Simulation summary

1. the reaction SiHF2* → SiHF* + F* on Si-terminated MnP-type RhSi(011) (axes b < a < c): harmonic transition-state theory on r2SCAN+rVV10//rev-vdW-DF2 (remark: the same calculation in rev-vdW-DF2 missed its lab check on barriers) log10 kf(200 °C) in s⁻¹ 9.7, log10 kf(300 °C) in s⁻¹ 10.2, log10 kf(400 °C) in s⁻¹ 10.6, log10 of the reverse rate constant in s⁻¹ at 300 °C, per site at unit coverages 8.7
2. a-SiCN:H (21 at.% H, Si46N32C26H28), one Ne atom, most stable site in a single supercell, center 2.35 Å from the nearest unperturbed host atom, shortest guest–host distance d(Ne–H) = 2.38 Å, static: r2SCAN+rVV10 (remark: the glass is a bond-switching model) q_Bader(Ne) -0.03 e, maximum host-atom displacement 0.03 Å, strain energy of the glass network 0.00 eV
3. H2O adsorbed on α-cristobalite SiO2(101) with 4.9 × 10¹⁴ single silanols per cm², molecularly adsorbed at 0.61 per nm²: r2SCAN+rVV10 adsorbate net charge from Bader analysis 0.02 e, change in vacuum level on adsorption -0.32 eV
4. heavily Al-doped Si3Ge (P-4m2) with 0.694% substitution on the Si sublattice (2.5×10²⁰ cm⁻³), ordered alloy, periodic array of neutral dopants, site beside 2 Si and 2 Ge, at the undoped r2SCAN lattice, site symmetry mm2, no spin-orbit coupling: TASK on r2SCAN geometries (remark: not checked against measurements; another form is close in energy, and other methods may prefer it) depth of EF below the valence-band edge for rigid undoped-host bands with the same hole count 0.164 eV, rigid-band density of states at the Fermi level of the undoped host at the same hole concentration 2.6e+21 per eV per cm³
5. amorphous InGaZnO_x (In/Ga/Zn molar ratio 10/1/1), In atom (bonded to 6 O; 3.98 Å from the defect) at interstitial H (charge -1; as a hydroxyl; nearest metals In at 2.6 Å, In at 2.6 Å, In at 2.8 Å, In at 2.9 Å and In at 3.0 Å): HSE06 on r2SCAN geometries (remark: such values missed their lab check, which had only other elements; a learned potential made the glass; it may ionize in a larger cell; metals trap two of the electrons, and in HSE06 such forms are almost never as stable as charge +1; includes a lasting rearrangement of the glass) QCC C_Q for In-115 -119 MHz
6. bare GaAs(110), C atom (in C2H5; bonded to 3 H and C) of reacted ZnEt2 (split into C2H5Zn (on As) and C2H5 (on Ga)), coverage 0.74 per nm²: r2SCAN ΔSCF on r2SCAN+rVV10 geometries (remark: its lab check passed, but had no case like this; other products may be lower) C 1s core-electron binding energy (CEBE) from the adsorbate-free substrate's vacuum level on a scale anchored to one measured line 289.31 eV
7. ScF3(100), fivefold site, reaction Sc* + F* + SiCl4(g) → ScCl* + SiFCl3(g) at a top Sc atom (originally bonded to 5 F), 1.62 nm² supercell: RPBE//r2SCAN+rVV10 (remark: not checked against measurements) reaction energy of ligand uptake -0.14 eV
8. amorphous gallium zinc oxide with an atomic Ga:Zn ratio of 5:1, O atom (bonded to 2 Ga and 1 Zn; 2.30 Å from the defect) at interstitial H (charge -1; as a hydroxyl; nearest metals Zn at 2.4 Å, Ga at 2.4 Å, Ga at 2.9 Å, Ga at 3.1 Å and Ga at 3.6 Å): DFT (r2SCAN) (remark: not checked against measurements; a learned potential made the glass; metals trap two of the electrons, and in HSE06 such forms are almost never as stable as charge +1; includes a lasting rearrangement of the glass; without the cell's charged background, about 0.2 eV higher per unit of positive charge; with the core hole its sign may differ) O 1s binding energy shift in the initial-state approximation, relative to the O mean in the pristine film 0.03 eV, initial-state O 1s core-level binding energy shift relative to the same atom in the defect-free structure 0.19 eV
9. Al(CH3CH(CH2)CH3) adsorbed on Al/Co-terminated CoAl(110): r2SCAN+rVV10//rev-vdW-DF2 (remark: the same calculation in rev-vdW-DF2 missed its lab check; the slab's lower magnetic state isn't used) ΔEf (vs. Al(s), CH4(g), H2(g)) 1.06 eV
10. interstitial O in a-InGaZnO4 at a reduced density of 5.24 g/cm³, where the defect of charge 0 is a peroxide species, first O coordinated to Ga at 1.94 and 1.97 Å, second to Zn at 1.97 Å and In at 2.34 Å: DFT (r2SCAN) (remark: a learned potential made the glass; not checked against measurements, and a related check on crystals missed; one site in one model; includes a lasting rearrangement of the glass) (2-/0) defect level above the top of the valence band 0.81 eV
11. antipolar Pbca ZrO2 (100) slab in vacuum (6 cation layers), planes indexed in a 10.1 × 5.3 × 5.1 Å lattice, strained by +3% along both in-plane axes, bare surfaces: r2SCAN+rVV10 (remark: not checked against measurements; it may have no barrier to the lower form; only metastable) surface formation energy (mean of both faces, relative to the equally strained crystal) 1.92 J/m², relative energy (unstrained monoclinic P21/c bulk taken as zero) 661.4 meV per cation, ΔE above the lowest-energy configuration found for the same film 57 meV per cation, size of the vacuum-level shift from one face to the other 0.00 eV
12. bare, unpassivated (110) RuAl, surface Ru atom (bonded to 6 Al and 4 Ru, and to N and O of the adsorbate; level with the adsorbate-free surface's top heavy atom) beside reacted NO (split into N (on Al and Ru) and O (on Al and Ru)), adsorbed at an areal density of 1.00/nm²: RPBE ΔSCF on r2SCAN+rVV10 geometries (remark: its lab check passed, but had no case like this; its calibration, in a metal, may not carry over; other products may be lower) Ru 3d5/2 core-level binding energy (CLBE, Fermi-level reference, aligned to one measured peak) 279.38 eV
13. V_O defect in amorphous In-Ga-Zn oxide, In/Ga/Zn = 4/2/3, 168-atom supercell, sample 3: hybrid DFT (HSE06) (remark: a learned potential made the glass; not checked against measurements; corrected for the glass's own relaxation) long-range migration barrier from the lowest-energy site, charge state +2 1.63 eV
14. the reaction Mo((CH3)3CN)2(N(CH3)2)2* → Mo((CH3)3CN)2(CH3NCH2)(N(CH3)2)* + H* on Mo(110) precovered with 4.6 O per nm², 1.75 nm² cell: optB88-vdW//rev-vdW-DF2 (remark: the same calculation in rev-vdW-DF2 missed its lab check on clean surfaces' barriers) forward barrier Ea,fwd, referenced to the adsorbed reactant 0.52 eV, transition-state energy relative to the gas-phase reactant -3.65 eV, ΔETS relative to the clean surface (gas-phase reference for both) 0.54 eV
15. β-Si3N4(0001) with 6.0 NH2 and 6.0 NH per nm², C atom (in C10H14IrO4; bonded to H and 2 C; one of 2 alike) of the adsorbed product of the step N-H* + Ir(acac)3 → N-Ir(acac)2* + Hacac, coverage 0.67 per nm²: HSE06 ΔSCF on r2SCAN+rVV10 geometries (remark: not checked against measurements; the product may have lower forms; less sure, as electrons probably drifted into a level that the hole pulls down) core-level C 1s binding-energy shift (relative to C bonded to H and 2 C in gaseous Ir(acac)3) -0.65 eV
16. yttrium-doped tetragonal ZrO2 (space group P42/nmc) with Y on 6.25% of its cation sites and compensating vacancies on 1.56% of its O sites, film constrained in plane to the (111) net of the polar phase, biaxially strained by +1%, own lowest-energy orientation, alloy modeled by one Zr30Y2O63 SQS: DFT-LDA (remark: not checked against measurements) direction-averaged optical permittivity 5.47
17. a Si dangling bond (backed by three Si) near the interface of Si2N2O on Si(001), 1.0 Å into the Si from interface 2, total charge -1, reaction: Si-H → H in one of that atom's back bonds: DFT (r2SCAN) (remark: one path at one site in one model; a carrier stays in the bands, so the reacting atoms have another charge; only H's modes are counted; the same calculation in HSE06 missed its lab check) ZPE correction to Ea,fwd with ordinary hydrogen (protium) -0.063 eV, zero-point energy contribution to the forward reaction barrier for deuterium -0.044 eV, ZPE correction to the reverse activation energy (H) -0.028 eV, change in reverse barrier height due to zero-point energy, D case -0.020 eV, zero-point energy correction to the reaction energy, with hydrogen -0.035 eV, difference in zero-point energy between products and reactants, with deuterium -0.025 eV
18. gaseous MoCl3Br⁻, quartet, anion of: bromotrichloromolybdenum: ωB97X-D3(BJ) maximum Hirshfeld spin population on a single Cl atom 0.14, unpaired spin population on bromine from Hirshfeld analysis 0.14
19. an isolated pair of neutral Al and Y atoms, lowest electronic state found, head-on collision, by centre-of-mass energy: scalar-relativistic MP2 (remark: not checked against measurements) turning-point distance for a collision energy of 1 eV 2.142 Å, turning-point distance for a collision energy of 3 eV 1.918 Å, turning-point distance for a collision energy of 10 eV 1.607 Å, turning-point distance for a collision energy of 30 eV 1.326 Å, turning-point distance for a collision energy of 100 eV 1.020 Å, turning-point distance for a collision energy of 300 eV 0.735 Å
20. short-circuited Ru(0001)/Hf0.5Zr0.5O2(111)/Ru(0001) capacitor with a polar Pca2_1 film, 6 cation planes thick, ordered alloy, hcp Ru strained to fit the film, abrupt single-domain model, polarization counted from cubic fluorite, with Al in place of all the outermost cations and 1/2 O removed for each outermost cation at its top interface, polarized toward the top interface: HSE06 band edges on the r2SCAN+rVV10 line-up (remark: this method missed its lab check) n-type Schottky barrier with polarisation pointing away from the interface 2.22 eV, electron barrier Φe at the interface with positive bound polarization charge 2.23 eV, EF − EV at the interface that the polarisation points away from 3.55 eV, hole barrier height for polarization directed toward the interface 3.54 eV
21. decomposition CH3O* → HCHO* + H* over Si-terminated PtSi(011), indexed with b < a < c: harmonic transition-state theory on r2SCAN+rVV10//rev-vdW-DF2 (remark: the same calculation in rev-vdW-DF2 missed its lab check on barriers) log10 kf(200 °C) in s⁻¹ -1.5, log10 kf(300 °C) in s⁻¹ 0.9, log10 kf(400 °C) in s⁻¹ 2.6, log10 of the reverse rate constant in s⁻¹ at 300 °C, per site at unit coverages 1.5
22. reactant complex of the gas-phase oxidative addition Ir(C2H4)Cp + HCl → IrH(C2H4)CpCl, spin-zero state: r2SCAN-D4//ωB97X-D3(BJ) (remark: not checked against measurements) relative enthalpy ΔH at 298 K (isolated reactants taken as zero) -48.8 kJ/mol
23. MoSi2-type CuHf2 (I4/mmm), r²SCAN geometry: PBEsol + Boltzmann transport with a constant mean free path (remark: not checked against measurements) orbital contribution to the transverse MR ratio (3-axis avg., B·λ = 100 T·nm) 2.1 %, orbital contribution to the transverse MR ratio (3-axis avg., B·λ = 1000 T·nm) 54 %, orbital Δρ/ρ (B ∥ I, three-axis average, Bℓ = 100 T nm) 1.0 %, orbital Δρ/ρ (B ∥ I, three-axis average, Bℓ = 1000 T nm) 17 %
24. the gas-phase reaction Ta(NtBu)(NEt2)3 + H2 → Ta(NtBu)H(NEt2)2 + HNEt2: ωB97M(2)//PBE0-D3(BJ) (remark: not checked against measurements) ΔH_298K for the reaction 81.1 kJ/mol